First-principles data

hybrid DFT (HSE06) predicts that La$_{2}$O$_{4}$ (space group C2/m) has a calculated minimum direct band gap of 5.43 eV and a calculated band gap with SOC of 5.29 eV.
DFT (r2SCAN) predicts that Pt$_{50}$Ba (space group I4/m) has a formation energy from the elements of 0.03 eV/atom.
DFT (r2SCAN) gives Li2CaO2 (space group P-3m1) an average volume per atom of 10.4 Å³ per atom.
DFT (r2SCAN) predicts that Sc$_{23}$GeSe$_{24}$S$_{24}$ (space group P1) has a magnetization M of 0.00 μ_B/atom.
DFT (r2SCAN) predicts that Ga$_{4}$Ta$_{2}$Hf (space group I4/mmm) has a magnetization M of 0.00 μ_B/atom.
DFT (r2SCAN) gives IrZr$_{2}$ (space group I4/mcm) (element: Ir) a surface energy γ of the lowest-energy face in its most stable termination of 1.80 J/m2, a WF of the most easily formed facet in its most stable termination of 3.22 eV and a plan-view Ir share of the lowest-surface-energy plane of 24 %.
DFT (r2SCAN) gives MgAu2HfO4 (space group P2/m) a magnetization M of 0.00 μ_B/atom.
DFT (r2SCAN) predicts that CoFe(3 3 1) surface (space group Fd-3m) has a γ$_{surf}$ of 2.68 J/m2.
r2SCAN+U predicts that Mg2NiMnO4 (space group #123) has an average volume per atom of 9.7 Å³ per atom.
DFT (r2SCAN) predicts that Au$_{5}$MgBa$_{3}$ (space group P6$_{3}$/mcm) has a bulk modulus K of 39 GPa.
r2SCAN+rVV10 gives SnMgPb$_{2}$Ca$_{2}$Te$_{6}$(1 3 1) surface (space group C2/m) a γ$_{surf}$ of 0.36 J/m2.
DFT (r2SCAN) gives Ti$_{2}$ScCuS$_{6}$ (space group P312) a formation energy from the elements of -1.47 eV/atom.
DFT (r2SCAN) gives Hf$_{2}$Sc$_{6}$N$_{7}$ (space group P-1) a bulk modulus K of 201 GPa.
the study of adsorption in HSE06+D4 (starting from r2SCAN's structures) predicts that PtNiCs$_{4}$As$_{4}$(1 0 0) surface (space group Pnnm) has an E$_{ads}$ of CO (HSE06+D4) of -0.76 eV.
DFT (r2SCAN) predicts that Zr$_{3}$NaN$_{3}$H(1 0 0) surface (space group Pm-3m) has a γ$_{surf}$ of 0.28 J/m2.
DFT (r2SCAN) predicts that the (001) surface of LaIn2 (space group Imma) has a workfunction of 2.82 eV.
r2SCAN+rVV10 predicts that Mg$_{2}$Th$_{2}$C$_{3}$ (space group I2$_{1}$3) has a density ρ of 7.32 g/cm3, a ΔE vs. competing phases of 311 meV per atom and a cohesive energy of 5.63 eV/atom.
DFT (r2SCAN) predicts that Mo$_{2}$NbRuIn$_{17}$O$_{36}$ (space group P1) has a formation energy from the elements of -1.86 eV/atom.
r2SCAN+D4 predicts that AuBi$_{4}$Te$_{3}$ (space group R-3m) has a density ρ of 9.05 g/cm3, a ΔE vs. competing phases of 20 meV per atom and a density of states at the Fermi level of 0.26 per eV per atom.
DFT (r2SCAN) gives ZnSiAs2 (space group C222) a static dielectric constant for point-charge screening of 12.7.
hybrid DFT (HSE06) predicts that RhTlGeS$_{4}$ (space group R-3) has a calculated minimum direct band gap of 2.02 eV and a calculated band gap with SOC of 1.91 eV.
DFT (r2SCAN) predicts that Rb$_{6}$V$_{2}$O$_{9}$ (space group P2$_{1}$) has a magnetization M of 0.00 μ_B/atom.
DFT (r2SCAN) predicts that antiperovskite InLa$_{3}$O has a magnetization M of 0.00 μ_B/atom.
r2SCAN+rVV10 gives Th$_{2}$LaBa$_{2}$Sb$_{3}$S$_{2}$ (space group I4/mmm) a shear modulus of elasticity of 34 GPa and a Young's modulus of 86 GPa.